First-principles data

We ran RPBE//rev-vdW-DF2 on the reaction Zr(CH3)Cp2Cl* + H* → ZrCp2Cl* + CH4* on Al-terminated D023-ZrAl3(110) (remark: this method puts whole depositions too far uphill) and found that its ΔE of reaction with adsorbates at infinite separation is -0.73 eV.
We ran BEEF-vdW on rev-vdW-DF2 geometries on an ordered monolayer of the alkene C10H20 (C-H* + R-CH=CH2 → C-CH2CH2R*, R = octyl) on diamond(111), with one H on each top C atom (4.56 molecules per nm², 1 per cell) (remark: this kind of calculation missed its lab check; such changes were mostly too negative) and found that its ΔWF upon coating (vacuum-level offset, band bending not included) is -0.42 eV.
When a freestanding 1.54-nm-diameter nanowire oriented along the [110] direction of columbium (Nb) (space group Im-3m, cubic) (48 atoms/cell) is calculated with r2SCAN (remark: magnetic here, unlike the bulk, perhaps spuriously), the mean change in bond length after relaxation, relative to the as-cut structure is -1.8 % and the greatest width of the nanowire between atomic centres is 14.6 Å.
We ran r2SCAN on interstitial N at the Si core of the 90° Shockley partial in SiC (space group F-43m) (Burgers vector 1/6⟨112⟩, line along ⟨110⟩, glide plane (111), core structure: glide set, with the double-period reconstruction, one defect per 12.3 Å of line) and found that its distance between nitrogen and its closest atom in the bulk, charge +1 is 1.32 Å, its Löwdin charge of N in the bulk, charge state +1 is -0.62 e and its Hirshfeld μ(N), bulk site, charge state +1 is 0.11 μ_B.
We ran HSE06 ΔSCF on r2SCAN+rVV10 geometries on an In atom (in C2H6In; bonded to 2 C, and to Ge of the surface) of reacted InMe3 (split into C2H6In (on Ge) and CH3 (on Ge)) on hydrogen-passivated Ge(100)-2×1 surface with a single H on every dimer atom (coverage = 0.78/nm2) (remark: not checked against measurements; other products may be lower) and found that its In 3d5/2 chemical shift with respect to In bonded to 3 C in trimethylindium (TMI) vapor is -1.20 eV.
We ran rev-vdW-DF2 on an ordered monolayer of the thiol C6HF5S (R-SH → RS* + ½ H2, R = pentafluorophenyl) on bare Al(111) (3.63 molecules per nm², 2 per cell) (remark: not checked against measurements; a thicker slab binds a little more weakly) and found that its monolayer formation energy per molecule from the uncoated substrate and the vapor (negative values favorable) is -1.43 eV and its area-normalized reaction energy with respect to the uncoated substrate and the vapor (negative values favorable) is -5.2 eV/nm².
We ran HSE06 (relaxed in HSE06) on a substitutional fluorine impurity (F_O) in amorphous InGaZnO4 (O site originally coordinated by Ga (1.82 Å) and two In (2.10 and 2.11 Å)) (remark: a learned potential made the glass; not checked against measurements; one site in one model) and found that its Fermi level, counted upwards from the conduction band minimum, at which the ion takes two electrons and parts into a neutral O vacancy and a distant ion (charge +1) is 0.57 eV.
When an As vacancy near the pseudomorphic In0.5Ga0.5As/InP(001) interface (depth in In0.5Ga0.5As = 9.6 Å relative to interface 2, first-shell neighbours 2×Ga, 2×In) is calculated with HSE06 (remark: one site in one model; the defect moves or rebonds away from this site), the spin-only total magnetic moment of the supercell, charge state -3 is 0.00 μ_B and the shortest interatomic distance across the vacant site, Ga-In, for charge state q = -3 is 2.66 Å.
We ran rev-vdW-DF2 on the reaction SiF3CH3* → CH3* + SiF3* on Co/Si-terminated CoSi2(110) (remark: not checked against measurements) and found that its ΔE of reaction with adsorbates at infinite separation is -0.29 eV.
We ran r2SCAN on an O vacancy with added H near the interface of Al2O3 on GaN(0001) (1.1 Å into the amorphous Al2O3 from interface 2, the N face, (000-1), of GaN against Al2O3) (remark: one site in one model; the defect moves or rebonds away from this site; includes a wider rearrangement of the stack; not checked against measurements) and found that its binding energy with respect to atomic H (positive = exothermic binding), q = -1 → -1 is 2.10 eV.
When the reaction Rh(CH2CHCH2)(CO)2(g) + 7/2 O3(g) → Rh(s) + 5 CO2(g) + 5/2 H2O(g) is calculated with rev-vdW-DF2 (remark: this method missed its lab check, putting depositions too far uphill), the electronic reaction energy ΔEr is -27.82 eV, the Gibbs reaction energy at 200 °C, all gases at 1 bar each is -29.28 eV, the Gibbs reaction energy at 300 °C, all gases at 1 bar each is -29.62 eV and the Gibbs reaction energy at 400 °C, all gases at 1 bar each is -29.96 eV.
We ran HSE06 on V_O near the a-La2O3/a-HfO2 interface (site in the amorphous HfO2 film, 4.1 Å off interface 2, CN = 3 (Hf)) (remark: one site in one model; shallow levels aren't counted; a nearby site is lower; a lower state of another sort isn't counted; a lower structure may be missing) and found that its equilibrium charge state for EF = E_VBM of a-La2O3 is 2 e and its stable charge state with the Fermi level at the conduction band minimum of a-La2O3 is -2 e.